Calculated properties

Cr solute at the Σ3 (112)[1$\bar{1}$0] STGB in fcc Cu, Γ = 1/0.63 atoms/nm² | RPBE (remark: the same calculation in r2SCAN missed its lab check) | solute segregation energy to the lowest-energy site from a substitutional site in bulk Cu (negative if bound): -0.11 eV